Calculated properties

crystal; symmetry; case; functional; remark; work function [eV]
Pt2Ga2Al; P-3m1; (10-10) surface, 11.0 Å film; HSE06; -; 4.82
Nb3W3Mo2(100); Immm; 9.0 Å film; HSE06; -; 4.62
YCo2Zn(11-20); R3m; 4.0 Å film; HSE06; doubtful; 3.91
Nb8Pt(100); I4/mmm; 9.7 Å film; r2SCAN; -; 3.61
Ti2MnIn; P4/mmm; (110) surface, 6.4 Å film; r2SCAN; -; 4.58
Mo4Cr3(100); I4/mmm; 7.5 Å film; HSE06; -; 3.82
CoPt4; I4/m; (110) surface, 4.3 Å film; PBEsol; -; 5.60
Sc2AgGa2; C2/m; (010) surface, 8.5 Å film; LDA; -; 4.17
TiRu3Al2; -; (010)-oriented film, about 13 Å thick ({110} on the underlying cubic axes), with Ga for the outermost Al; HSE06; -; 4.69
W2RuNi2Si4(11-20); P3m1; 5.9 Å film; PBEsol; -; 4.71
Y2ScRh3(110); P4/mmm; 9.3 Å film; WC; -; 3.20
TiF; R-3m; sheet, 2 layers; LDA; -; 4.80
Ir2ZnAl; Fm-3m; (110) surface, 6.3 Å film; r2SCAN; -; 4.99
LuHCl; -; F(H) defect in a sheet, 1 in 8; r2SCAN+rVV10; doubtful; 3.24
NbNi2Si2(100); I4/mmm; 7.2 Å film; LDA; -; 5.06
CaAuAl(100); P4/nmm; 6.4 Å film; HSE06; doubtful; 3.30